According to HSE06, a sheet of VSe2 (on the lattice of MoSe2) has a valence band maximum below the vacuum level of 6.18 eV.